Computed values

Formula & Symmetry & Functional & Result \\
\hline
lanthanum platinum boride La2Pt5B & No. 107 & r2SCAN meta-GGA & average Bader charge of La 1.68 e; average Bader charge of Pt -0.75 e; average Bader charge of B 0.37 e \\
Au8Zn2Sn intermetallic & No. 12 & r2SCAN meta-GGA & E_f -0.07 eV/atom \\